DFT results

interstitial H near the interface of SiO2 on relaxed Si0.75Ge0.25(001) (depth 0.2 Å in Si₀.₇₅Ge₀.₂₅ (interface 1), 2-fold Si coordination for q = +1, 1-fold for q = -1) was studied in r2SCAN (remark: one site in one model; a metastable level in HSE06; the same calculation in HSE06 missed its lab check), where its transition level above valence band of Si0.75Ge0.25 (+1/0) equals 0.66 eV.
Zn on Si's site near the interface of pseudomorphic Si0.75Ge0.25 on Si(001) (2.0 Å into Si from interface 1, 4-fold Si-coordinated site) was studied in r2SCAN (remark: one site in one model; one charge is only metastable; a charge may be bound only by the small cell; the same calculation in HSE06 missed its lab check), where its transition level above valence band of Si0.75Ge0.25 (+1/0) equals -0.23 eV.